Simulation summary

FeP [I41md] | HSEsol (remark: doubtful) | lowest optical-branch frequency at the BZ center (negative for an imaginary mode) 148.9 cm^-1
Au-Zn compound AuZn [P-6m2, #187] | PET-OMAD-S (machine-learned potential) | lowest optical-branch frequency at the BZ center (negative for an imaginary mode) 144.7 cm^-1
lutetium sulfide [C2/c, #15] | DFT (r2SCAN) | lowest optical-branch frequency at the BZ center (negative for an imaginary mode) 70.94 cm^-1 | κ_l,avg (300 K) 4.296 W m-1 K-1 | directionally averaged lattice thermal conductivity at 300 K without isotope scattering 4.312 W m-1 K-1
barium tin oxide Ba2Sn3O8 [C2/m, #12], -0.75% (001) biaxial strain | DFT (PBEsol) | lowest optical-branch frequency at the BZ center (negative for an imaginary mode) 91.68 cm^-1
Pd-Cu compound PdCu2 [C2/m, #12], 8 GPa | DFT (PBEsol) | lowest optical-branch frequency at the BZ center (negative for an imaginary mode) 119.5 cm^-1
Sr2AsI [R-3m, #166] | DFT (PBEsol) | lowest optical-branch frequency at the BZ center (negative for an imaginary mode) 58.85 cm^-1
Al3N2P [P3m1, #156] | DFT (r2SCAN) | lowest optical-branch frequency at the BZ center (negative for an imaginary mode) 128.7 cm^-1
Al6BAs7 [R3m] | DFT (r2SCAN) | lowest optical-branch frequency at the BZ center (negative for an imaginary mode) 42.97 cm^-1 | lattice thermal conductivity κ_⊥ (normal to c) at 300 K 25.74 W m-1 K-1
rubidium tellurite [P321, #150], +1.5% equibiaxial strain in (0001), other strain components zero | PET-OMAD-S (machine-learned potential) | lowest optical-branch frequency at the BZ center (negative for an imaginary mode) 47.01 cm^-1
BeZn4S3Te2 [R3m, #160], -1% (10-10) biaxial strain | hybrid DFT (HSE06) | lowest optical-branch frequency at the BZ center (negative for an imaginary mode) 34.34 cm^-1
MnCo2Ge [Fm-3m] | hybrid DFT (HSE06) | lowest optical-branch frequency at the BZ center (negative for an imaginary mode) 205.0 cm^-1
SrCaBeP2 [Cmc21] | DFT (r2SCAN) | lowest optical-branch frequency at the BZ center (negative for an imaginary mode) 89.10 cm^-1 | κ_l,avg (300 K) 1.876 W m-1 K-1 | directionally averaged lattice thermal conductivity at 300 K without isotope scattering 1.879 W m-1 K-1
AlCu [P6/mmm], +2.4% uniaxial strain along [1-100], other dimensions held | hybrid DFT (HSE06) | lowest optical-branch frequency at the BZ center (negative for an imaginary mode) 78.27 cm^-1
Co-Ni-Ru compound Co3NiRu4 [Im-3m, #229] | hybrid DFT (HSE06) (remark: doubtful) | lowest optical-branch frequency at the BZ center (negative for an imaginary mode) 69.63 cm^-1
Al2GaB2P5 [Cm, #8], uniaxially strained by +4.5% along [010], zero transverse strain | DFT (r2SCAN) | lowest optical-branch frequency at the BZ center (negative for an imaginary mode) 113.7 cm^-1
beryllium cadmium zinc sulfide Be2CdZn2S5 [R3m, #160] | DFT (PBEsol) | lowest optical-branch frequency at the BZ center (negative for an imaginary mode) 42.38 cm^-1 | mean electronic dielectric constant ε_∞ 5.895 | isotropically averaged refractive index n(λ → ∞) 2.428 | double refraction (n_e − n_o) 0.073